Compound & Space group & Case & Functional & E_surf [J m-2] \\
\hline
K1 Na2 O4 V1(1 0 0) surface & No. 121 & 11.5 Å thick & PET-OMat-S+D3(BJ) (machine-learned potential) & 0.67 \\